Computed values

r²SCAN run on SrSnP (strontium tin phosphide) [P4/nmm], neutral Sr monovacancy (VSr), 24-atom cell finished: mean radial shift ⟨Δr⟩ of the defect's first neighbours (negative if inward) = 0.013 Å, largest displacement magnitude among host-lattice atoms = 0.060 Å
PW91 run on MgNi2O3 [P-3m1], (10-10) surface, 5.1 Å film (remark: doubtful: it includes the strain energy of another functional's geometry) finished: E_surf = 2.31 J m-2
GGA-PBE run on Zn2Cd2SSeTe2 [Pmm2] finished: mean atomic volume = 28.6 Å³/atom
GGA-PBE run on HfZr₂Ti₅N₄ (hafnium zirconium titanium nitride) [Amm2] (remark: doubtful: it includes the strain energy of another functional's geometry) finished: ΔH_mix relative to Zr₃Ti₅N₄ (Amm2) and Hf₃Ti₅N₄ (Amm2) = 0.909 meV/atom
r²SCAN run on Al₂InB₃Sb₆ [Cm] finished: E_form = 0.28 eV/atom
PBE+D3(BJ) run on In4Se3S [C2/m], Pb substituting for In (site 4 of 4), 12.5% Pb finished: calculated gap between the highest occupied and lowest unoccupied levels = 0.000 eV
AM05 run on YInTeSe(112̄0) surface [R3m], 6.3 Å film finished: VBM depth below vacuum = 4.12 eV
rVV10 run on InSb [Cmcm], Sn substituting for In (next to 6 Sb), 1 in 12 (remark: doubtful: it includes the strain energy of another functional's geometry) finished: substitution energy = 0.11 eV
r²SCAN+D3(BJ) run on In₃GaSe₃S [P3m1] finished: calculated largest spacing between adjacent energy levels near the Fermi level = 0.934 eV, calculated gap between the highest occupied and lowest unoccupied levels = 0.934 eV
LAK run on Al₃As₂Bi(100) surface [I4̄m2], 6.2 Å film finished: work function = 4.65 eV
GGA-PBEsol run on scandium niobate (ScNbO₄) [P2₁], neutral O interstitial (Oᵢ), 24-atom cell, from the pure elements (remark: doubtful: it includes the strain energy of another functional's geometry) finished: E_form = 0.15 eV
GGA-PBE run on alpha-aluminum(110) surface, 8.5 Å film finished: density of electronic states g(E) within roughly 0.2 eV on either side of the Fermi level = 0.538 states/eV per atom
r²SCAN run on Pt₃Se₅S, two-dimensional (2D) nanosheet (remark: doubtful) finished: electron affinity (EA) = 4.46 eV
r²SCAN+D3(BJ)-ATM run on titanium dioxide (TiO₂) [P6₂22], (112̄0) slab, 12.4 Å film (remark: doubtful: it includes the strain energy of another functional's geometry) finished: E_surf = 0.79 J m-2; vs experiment: TiO2 (rutile, P42/mnm): mean surface energy = 2.2 J/m² (anhydrous surface)
GGA-PBEsol run on Ti₂IrPdSi₄ (titanium iridium palladium silicide) [Pm], neutral Ir monovacancy (VIr), 32-atom cell finished: mean radial shift ⟨Δr⟩ of the defect's first neighbours (negative if inward) = -0.166 Å, largest displacement magnitude among host-lattice atoms = 0.913 Å
GGA-PBE run on Ga3AlAs4 [Amm2], P substituting for As (next to 4 Ga), 1 in 16 finished: lattice parameter along the a axis = 4.056 Å, unit cell dimension b = 8.102 Å, cell parameter along the c axis = 11.44 Å, average bond length at the dopant site (4 nearest neighbors) = 2.414 Å, change in average atomic volume = -0.773 %
DFT-LDA run on δ′-niobium nitride, O substituting for N (ON), 1 in 18 (remark: doubtful: it includes the strain energy of another functional's geometry) finished: substitution energy = -0.50 eV
HSE06@PBE run on SnSiO4 [Cmmm], (010) surface, 9.8 Å film finished: calculated band-gap energy = 2.89 eV
optB88-vdW run on A15 Nb3Al [Pm-3n], neutral Nb vacancy, 32-atom cell, Al-rich (remark: doubtful: it includes the strain energy of another functional's geometry) finished: E_form = 1.68 eV
r²SCAN+rVV10 run on SnGe3 [P3m1], neutral Ge vacancy (site 5 of 6), 32-atom cell, Ge-rich (remark: doubtful: it includes the strain energy of another functional's geometry) finished: E_form = 2.14 eV
r²SCAN+SOC run on W₉Ga₂Si₁₆ (tungsten gallium silicide) [P1], close pair (remark: doubtful: it includes the strain energy of another functional's geometry) finished: energy of the pair relative to the two isolated defects = 0.119 eV
r²SCAN run on intermetallic YMnAl(100) surface [P4/nmm], 6.3 Å film (remark: doubtful: it includes the strain energy of another functional's geometry) finished: E_surf = 1.44 J m-2
GGA-PBEsol run on Si₃C₂Ge(100) surface [I4̄m2], 4.9 Å film finished: E_surf = 1.53 J m-2
HSE run on scandium(III) telluride (Sc₂Te₃), As substituting for Te (AsTe) (6-fold site) in a sheet, 8.33% As finished: work function = 6.14 eV